{"formula": "SrCu3Zr4O12", "sg": "Im-3", "xc": "DFT (r2SCAN)", "energy above the convex hull [meV per atom]": 69, "cohesive energy per atom [eV atom⁻¹]": 6.26, "ρ [g/cm³]": 5.84}
{"formula": "Zr6Ni20P13", "sg": "P-6", "xc": "DFT (r2SCAN)", "g(EF) [per eV per atom]": 0.46}